First-principles data

crystal	system	functional	remark	result
amorphous indium gallium zinc oxide with an atomic ratio of In:Ga:Zn = 3:2:1	O atom (bonded to 2 In and 1 Ga; 3.12 Å from the defect) at an O vacancy (charge 0; the missing O was bonded to 3 In and 1 Ga; nearest metals In at 1.9 Å, In at 2.1 Å, In at 2.4 Å, Ga at 2.4 Å and Ga at 3.7 Å)	HSE06 on r²SCAN geometries	such values missed their lab check; a learned potential made the glass; it may ionize in a larger cell	¹⁷O quadrupole coupling C_Q (eQV_zz/h) 5.36 MHz
amorphous indium gallium zinc oxide with an atomic ratio of In:Ga:Zn = 5:1:6	O atom (bonded to 1 In, 1 Ga and 2 Zn; 2.82 Å from the defect) at an O vacancy with one H 2.0 Å away (charge -1; as H on metal; the missing O was bonded to 1 In, 1 Ga and 1 Zn; the metals nearest to the vacant site are Zn at 1.6 Å, Ga at 1.7 Å, In at 2.3 Å, Zn at 3.4 Å and In at 3.4 Å)	r2SCAN meta-GGA	such values missed their lab check; a learned potential made the glass; it may ionize in a larger cell; metals trap two of the electrons, and in HSE06 such forms are almost never as stable as charge +1	¹⁷O quadrupole coupling C_Q (eQV_zz/h) 2.23 MHz; η (EFG) 0.42
amorphous Ga-Zn oxide (Ga:Zn = 5:1)	O atom (bonded to 2 Ga and 1 Zn; 2.86 Å from the defect) at an O vacancy with one H 2.1 Å away (charge -1; as H on metal; the missing O was bonded to 3 Ga; the metals nearest to the vacant site are Ga at 1.5 Å, Ga at 1.6 Å, Ga at 2.1 Å, Ga at 3.2 Å and Zn at 3.3 Å)	r2SCAN meta-GGA	such values missed their lab check; a learned potential made the glass; metals trap two of the electrons	¹⁷O quadrupole coupling C_Q (eQV_zz/h) 6.08 MHz; η (EFG) 0.73
amorphous indium gallium zinc oxide with an atomic ratio of In:Ga:Zn = 10:1:1	O atom (bonded to 3 In and 1 Ga; 3.02 Å from the defect) at interstitial H (charge +1; as a hydroxyl; nearest metals In at 2.6 Å, Ga at 2.7 Å, In at 2.7 Å, In at 3.3 Å and In at 3.4 Å)	LAK on r²SCAN geometries	such values missed their lab check; a learned potential made the glass; includes a lasting rearrangement of the glass	¹⁷O quadrupole coupling C_Q (eQV_zz/h) -3.03 MHz
amorphous In-Ga-Zn oxide (In:Ga:Zn = 1:1:2)	O atom (bonded to 2 In, 1 Ga and 1 Zn; 2.49 Å from the defect) at an O vacancy holding two H (charge 0; as two H on metals; the missing O was bonded to 1 In, 1 Ga and 2 Zn; nearest metals In at 2.1 Å, Zn at 2.1 Å, Zn at 2.1 Å, Ga at 2.5 Å and Zn at 3.4 Å)	r2SCAN meta-GGA	such values missed their lab check; a learned potential made the glass; the sign means little, as η is near 1	¹⁷O quadrupole coupling C_Q (eQV_zz/h) 2.84 MHz; η (EFG) 0.93
non-crystalline In-Ga oxide of metal composition In:Ga = 1:2	O atom (bonded to 3 Ga; 3.88 Å from the defect) at an O vacancy holding one H (charge -1; as H on metal; the missing O was bonded to 1 In and 3 Ga; nearest metals Ga at 1.4 Å, Ga at 2.0 Å, Ga at 2.3 Å, In at 3.1 Å and Ga at 3.3 Å)	r2SCAN meta-GGA	such values missed their lab check; a learned potential made the glass; metals trap two of the electrons, and in HSE06 such forms are almost never as stable as charge +1	¹⁷O quadrupole coupling C_Q (eQV_zz/h) -3.30 MHz; η (EFG) 0.64
amorphous indium gallium zinc oxide with an atomic ratio of In:Ga:Zn = 3:1:2	O atom (bonded to 1 In, 1 Ga and 2 Zn; 3.62 Å from the defect) at an O vacancy (charge +2; the missing O was bonded to 2 In and 1 Zn; nearest metals Zn at 2.2 Å, In at 2.6 Å, In at 2.6 Å, Zn at 2.9 Å and In at 3.1 Å)	HSE06 on r²SCAN geometries	such values missed their lab check; a learned potential made the glass	¹⁷O quadrupole coupling C_Q (eQV_zz/h) 3.48 MHz
non-crystalline Ga-Zn oxide of metal composition Ga:Zn = 1:5	O atom (bonded to 1 Ga and 3 Zn; 3.10 Å from the defect) at an O vacancy (charge 0; the missing O was bonded to 4 Zn; nearest metals Zn at 1.5 Å, Zn at 1.8 Å, Zn at 1.9 Å, Zn at 2.5 Å and Zn at 3.3 Å)	LAK on r²SCAN geometries	such values missed their lab check; a learned potential made the glass	¹⁷O quadrupole coupling C_Q (eQV_zz/h) 3.63 MHz
amorphous Ga-Zn oxide (Ga:Zn = 2:1)	O atom (bonded to 2 Ga and 1 Zn; 3.08 Å from the defect) at interstitial H (charge +1; as a hydroxyl; nearest metals Ga at 2.5 Å, Zn at 2.6 Å, Ga at 3.2 Å, Zn at 3.3 Å and Ga at 3.3 Å)	HSE06 on r²SCAN geometries	such values missed their lab check; a learned potential made the glass; includes a lasting rearrangement of the glass	¹⁷O quadrupole coupling C_Q (eQV_zz/h) 6.11 MHz
amorphous indium gallium zinc oxide with an atomic ratio of In:Ga:Zn = 4:1:1	O atom (bonded to 2 In and 1 Zn at 1.98 to 2.13 Å), defect-free, melt-quenched sample 5	r2SCAN meta-GGA	such values missed their lab check; a learned potential made the glass	¹⁷O quadrupole coupling C_Q (eQV_zz/h) 2.98 MHz; η (EFG) 0.77
amorphous In-Ga-Zn oxide (In:Ga:Zn = 1:4:1)	O atom (bonded to 1 In and 2 Ga at 1.82 to 2.14 Å), defect-free, quenched sample 6	HSE06 on r²SCAN geometries	such values missed their lab check; a learned potential made the glass	¹⁷O quadrupole coupling C_Q (eQV_zz/h) 6.37 MHz
non-crystalline In-Ga oxide of metal composition In:Ga = 2:1	O atom (of a hydroxyl; neighbours In at 2.17 Å (which has 6 O), In at 2.20 Å (6 O), In at 2.44 Å (6 O); H at 1.020 Å; 1.02 Å from the defect) at interstitial H (charge +1; as a hydroxyl; nearest metals In at 2.5 Å, In at 2.6 Å, In at 2.8 Å, Ga at 2.8 Å and In at 3.1 Å)	r2SCAN meta-GGA	such values missed their lab check; a learned potential made the glass	¹⁷O quadrupole coupling C_Q (eQV_zz/h) -3.18 MHz; η (EFG) 0.41
low-density a-InGaZnO$_{4}$ model with ρ = 5.24 g·cm⁻³	O atom (bonded to 1 Ga and 3 Zn; to 1 Ga and 2 Zn without the defect; 2.57 Å from the defect) at an O vacancy with one H 2.6 Å away (charge -1; as H on metal; the missing O was bonded to 2 In and 2 Zn; the metals nearest to the vacant site are In at 1.6 Å, In at 2.0 Å, Zn at 2.2 Å, Zn at 2.3 Å and Ga at 3.4 Å)	HSE06 on r²SCAN geometries	such values missed their lab check; a learned potential made the glass; metals trap two of the electrons, and in HSE06 such forms are almost never as stable as charge +1	¹⁷O quadrupole coupling C_Q (eQV_zz/h) 4.00 MHz
amorphous indium gallium zinc oxide with an atomic ratio of In:Ga:Zn = 2:3:1	O atom (bonded to 1 In, 1 Ga and 1 Zn; 3.59 Å from the defect) at an O vacancy holding one H (charge +1; as H on metal; the missing O was bonded to 2 In and 1 Ga; nearest metals Ga at 1.9 Å, In at 1.9 Å, In at 2.5 Å, Ga at 2.9 Å and Zn at 3.0 Å)	r2SCAN meta-GGA	such values missed their lab check; a learned potential made the glass	¹⁷O quadrupole coupling C_Q (eQV_zz/h) -5.13 MHz; η (EFG) 0.78
amorphous indium gallium zinc oxide with an atomic ratio of In:Ga:Zn = 4:2:3	O atom (bonded to 2 In and 2 Zn; 3.15 Å from the defect) at an O vacancy holding one H (charge -1; as H on metal; the missing O was bonded to 3 In and 1 Zn; nearest metals In at 2.0 Å, In at 2.0 Å, Zn at 2.3 Å, In at 2.7 Å and Zn at 3.2 Å)	HSE06 on r²SCAN geometries	such values missed their lab check; a learned potential made the glass; it may ionize in a larger cell; metals trap two of the electrons, and in HSE06 such forms are almost never as stable as charge +1	¹⁷O quadrupole coupling C_Q (eQV_zz/h) 2.43 MHz
non-crystalline In-Ga oxide of metal composition In:Ga = 1:5	O atom (bonded to 3 Ga; 3.04 Å from the defect) at an O vacancy (charge 0; the missing O was bonded to 4 Ga; nearest metals Ga at 1.5 Å, Ga at 2.0 Å, Ga at 2.3 Å, Ga at 2.4 Å and Ga at 3.3 Å)	r2SCAN meta-GGA	such values missed their lab check; a learned potential made the glass	¹⁷O quadrupole coupling C_Q (eQV_zz/h) 4.61 MHz; η (EFG) 0.30
amorphous In-Ga oxide (In:Ga = 1:1)	O atom (bonded to 1 In and 2 Ga; 3.35 Å from the defect) at interstitial H (charge +1; as a hydroxyl; nearest metals Ga at 2.3 Å, Ga at 2.4 Å, Ga at 2.7 Å, Ga at 2.8 Å and In at 2.9 Å)	r2SCAN meta-GGA	such values missed their lab check; a learned potential made the glass	¹⁷O quadrupole coupling C_Q (eQV_zz/h) 5.44 MHz; η (EFG) 0.44
amorphous In-Zn oxide (In:Zn = 2:1)	O atom (bonded to 2 In and 1 Zn at 1.97 to 2.04 Å), defect-free, quenched sample 3	HSE06 on r²SCAN geometries	such values missed their lab check; a learned potential made the glass	¹⁷O quadrupole coupling C_Q (eQV_zz/h) -2.77 MHz
non-crystalline Ga-Zn oxide of metal composition Ga:Zn = 1:1	O atom (bonded to 1 Ga and 3 Zn at 1.81 to 2.28 Å), defect-free, melt-quenched sample 6	HSE06 on r²SCAN geometries	such values missed their lab check; a learned potential made the glass; the sign means little, as η is near 1	¹⁷O quadrupole coupling C_Q (eQV_zz/h) -4.41 MHz
amorphous indium gallium zinc oxide with an atomic ratio of In:Ga:Zn = 1:3:6	O atom (bonded to 2 In and 2 Zn; 2.85 Å from the defect) at an O vacancy (charge +2; the missing O was bonded to 1 In and 3 Zn; nearest metals Zn at 2.2 Å, Zn at 2.2 Å, Zn at 2.3 Å, In at 2.4 Å and Zn at 3.0 Å)	r2SCAN meta-GGA	such values missed their lab check; a learned potential made the glass; includes a lasting rearrangement of the glass	¹⁷O quadrupole coupling C_Q (eQV_zz/h) -2.35 MHz; η (EFG) 0.63
non-crystalline In-Zn oxide of metal composition In:Zn = 5:1	O atom (bonded to 4 In; 3.22 Å from the defect) at interstitial H (charge +1; as a hydroxyl; nearest metals Zn at 2.3 Å, In at 2.4 Å, In at 2.4 Å, In at 2.6 Å and In at 3.7 Å)	LAK on r²SCAN geometries	such values missed their lab check; a learned potential made the glass	¹⁷O quadrupole coupling C_Q (eQV_zz/h) 1.80 MHz
amorphous In-Ga-Zn oxide (In:Ga:Zn = 2:1:2)	O atom (bonded to 2 In and 2 Zn; 2.67 Å from the defect) at an O vacancy (charge 0; the missing O was bonded to 2 In and 1 Zn; nearest metals In at 1.9 Å, Zn at 2.3 Å, Zn at 2.6 Å, In at 2.7 Å and Zn at 3.2 Å)	LAK on r²SCAN geometries	such values missed their lab check; a learned potential made the glass; it may ionize in a larger cell	¹⁷O quadrupole coupling C_Q (eQV_zz/h) 3.16 MHz
non-crystalline In-Zn oxide of metal composition In:Zn = 1:3	O atom (bonded to 2 In and 1 Zn at 1.93 to 2.10 Å), defect-free, melt-quenched sample 5	r2SCAN meta-GGA	such values missed their lab check; a learned potential made the glass	¹⁷O quadrupole coupling C_Q (eQV_zz/h) 5.43 MHz; η (EFG) 0.48
non-crystalline In-Zn oxide of metal composition In:Zn = 1:2	O atom (neighbours In at 2.10 Å (which has 6 O), In at 2.16 Å (5 O), In at 2.17 Å (6 O); 3.9 Å from the defect) at an O vacancy holding one H (charge -1; as H on metal; the missing O was bonded to 1 In and 3 Zn; nearest metals Zn at 1.9 Å, Zn at 2.1 Å, In at 2.3 Å, Zn at 2.4 Å and Zn at 2.8 Å)	LAK on r²SCAN geometries	such values missed their lab check; a learned potential made the glass; it may ionize in a larger cell; metals trap two of the electrons, and in HSE06 such forms are almost never as stable as charge +1; the sign means little, as η is near 1	¹⁷O quadrupole coupling C_Q (eQV_zz/h) -3.29 MHz; η (EFG) 0.91